According to r2SCAN+U, tetragonal Co1 Ge1 O6 W1 (P42nm) has a calculated lowest direct bandgap of 2.43 eV.